{"compound": "phosphorus vacancy near the interface of HfO2 with the In-terminated (001) surface of InP", "system": "4.9 Å into the InP from interface 2, the lower cation-terminated (001) face of InP against HfO2, at a site bonded to 4 In", "method": "hybrid DFT (HSE06)", "remark": "one site in one model", "net spin magnetic moment in charge state -2 [Bohr magnetons]": 1, "shortest In-In distance across the vacancy in charge state -2 [Å]": 3.08, "Hirshfeld spin moment of the In atom carrying the most spin, charge state -2 [Bohr magnetons]": 0.19}
{"compound": "Al_Si defect near the polar-face SiO2/4H-SiC interface", "system": "1.3 Å into the amorphous SiO2 from interface 2, the C face, (000-1), of 4H-SiC against SiO2, at a site bonded to 1 C + 3 O", "method": "hybrid DFT (HSE06)", "remark": "one site in one model", "net spin magnetic moment in charge state +1 [Bohr magnetons]": 0.00, "distance from the Al atom to its nearest bonded neighbor, O, in the +1 charge state [Å]": 1.634, "IAO charge of the Al atom, charge state +1 [e]": 1.48}